First-principles data

We ran hybrid DFT (HSE06) on SnSr2O4 (P4_2/ncm) (remark: without LO-TO splitting) and found that its highest zone-center phonon is 761 cm-1.
When MoCdTeO6 (P-42_1m) is calculated with r2SCAN+D4 (remark: without LO-TO splitting), the highest zone-center phonon is 972 cm-1.
When ZnCu2SiTeS3 (Cm) is calculated with DFT (r2SCAN) (remark: without LO-TO splitting), the highest zone-center phonon is 482 cm-1.
When stannite-type GaZn2CuS4 is calculated with DFT (r2SCAN) (remark: without LO-TO splitting), the highest zone-center phonon is 353 cm-1.
When SrLaMnNbO6 (Pc) is calculated with DFT (r2SCAN) (remark: without LO-TO splitting), the highest zone-center phonon is 718 cm-1.
When MgWO4 (P2/c) is measured, the highest zone-centre phonon is 916.8 cm⁻¹ (wolframite, 298 K, highest Raman-active mode, Ag; infrared modes not listed, Raman spectroscopy). We ran r2SCAN+U on wolframite-type MgWO4 (P2/c) (remark: without LO-TO splitting) and found that its highest zone-center phonon is 920 cm-1.
We ran r2SCANh on SrSc2Se4O12 (P-1) (remark: without LO-TO splitting) and found that its highest zone-center phonon is 901 cm-1.
We ran DFT (r2SCAN) on Ba2Si5N8 (Pmn2_1) (remark: without LO-TO splitting) and found that its highest zone-center phonon is 1146 cm-1.